Computed values

strontium calcium phosphide Sr₈CaP₆ in R3̄ by r²SCAN+rVV10 → compression modulus 41 GPa